DFT results

ordered Ba0.5Ca0.5Sn in No. 59
functional: r²SCAN
incompressibility: 33 GPa

Pd13Al2 in C2/m
functional: r²SCAN
formation enthalpy: -0.35 eV atom⁻¹